When Ba4CaO5 [I4/m] is calculated with DFT-PBEsol (remark: doubtful), the me* is 0.54 m₀.
We ran r2SCAN+D3(BJ) on C₂H₈Cl₂N₄O₂Zn [#2] and found that its me* is 0.66 m₀.
When Ca4HgTe4S [Immm] is calculated with DFT-PBEsol (remark: doubtful: the gap is so narrow that the bands may be inverted), the me* is 0.80 m₀.
We ran DFT (r2SCAN) on ZnAl₂O₄ spinel [#227] (+1.2% biaxial strain in the (111) plane) and found that its me* is 0.36 m₀.
When BaLiBi [P63/mmc] (+1.8% shear strain between [0001] and [1-100]) is calculated with hybrid DFT (HSE06) (remark: doubtful), the me* is 0.34 m₀.
When AgGaS₂ [#156] (+3% uniaxial strain along [11-20]) is calculated with GLLB-SC (remark: doubtful: the cells may differ in a second way, such as a distortion that only some of them made, so their differences needn't come from the stated change), the me* is 0.47 m₀.
We ran GLLB-SC on Mg₃TeSe₂ [#71] (-1% biaxial strain in the (010) plane) and found that its me* is 0.31 m₀.
We ran DFT (r2SCAN) on TlPbI₃ [#63] and found that its me* is 0.37 m₀.
When InGaAl8As4P6 [Pm] (+1.5% biaxial strain in the (001) plane, other dimensions held) is calculated with DFT (r2SCAN) (remark: doubtful), the me* is 0.34 m₀.
We ran DFT (LDA) on PbCdS₂ [#156] and found that its me* is 0.37 m₀.
When Na₄CdAs₂ [#166] (+1.2% biaxial strain in the (0001) plane) is calculated with hybrid DFT (HSE06), the me* is 0.17 m₀.
When GdCuSTe [R-3m] (-1% uniaxial strain along [0001]) is calculated with DFT-PBEsol (remark: doubtful), the me* is 8.01 m₀.
We ran r2SCAN+rVV10 on AlAgMo₂O₈ [#164] and found that its me* is 1.97 m₀.
We ran DFT-PBEsol on NaPuCO₅ [#194] (+3.6% biaxial strain in the (11-20) plane) (remark: doubtful) and found that its me* is 4.87 m₀.
When Ga₂HfO₅ [#63] is calculated with DFT-PBEsol, the me* is 0.35 m₀.
We ran hybrid DFT (HSE06) on MgGeIn₂O₅ [#156] and found that its me* is 0.27 m₀.
We ran HISS on a sheet of WMoS3Se (-2% uniaxial strain in its plane, at right angles to a shortest lattice vector) and found that its me* is 0.37 m₀.
When AuCd₂InS₄ [#121] is calculated with LMBJ, the me* is 0.19 m₀.
When SiC₂N₄ [#224] (+3% biaxial strain in the (001) plane, other dimensions held) is calculated with WC (remark: doubtful), the me* is 1.21 m₀.
When LaTiNO₂ [#24] (+2% biaxial strain in the (001) plane) is calculated with DFT-PBEsol, the me* is 0.94 m₀.
When CaMgV2O7 [C2] is calculated with r2SCAN+D3(BJ)-ATM, the me* is 2.73 m₀.
When Sr₃Zn₃SeTeS₄ [#5] is calculated with BEEF-vdW, the me* is 0.19 m₀.
We ran DFT (r2SCAN) on CaSc₂SiO₆ [#9] (on the lattice of CaAl2SiO6) (remark: doubtful) and found that its me* is 3.06 m₀.
We ran r2SCAN+rVV10 on Cr₂OSBr₂ [#59] and found that its me* is 1.45 m₀.
When C₉H₇N₅ [#2] is calculated with rVV10, the me* is 2.84 m₀.
We ran DFT (r2SCAN) on BaCaHgP2 [Cmc21] and found that its me* is 0.20 m₀.
We ran DFT (LDA) on KAlSnPbO₆ [#146] and found that its me* is 0.26 m₀.
When BeMg₂SeTe₂ [#44] is calculated with mBJ, the me* is 0.46 m₀.
When KAlSiO₄ [#82] is calculated with DFT (LDA), the me* is 0.50 m₀.
When Ba₂ZnAsSb [#36] is calculated with DFT (r2SCAN) (remark: doubtful: the gap is so narrow that the bands may be inverted), the me* is 0.57 m₀.
We ran r2SCAN+rVV10 on CI₂Se₄ [#33] (remark: doubtful: it relaxed to a cell whose proportions differ from the given one's by over 8%) and found that its me* is 0.49 m₀.
When TiSSe [#24] (-1% uniaxial strain along [010]) is calculated with DFT (r2SCAN), the me* is 1.20 m₀.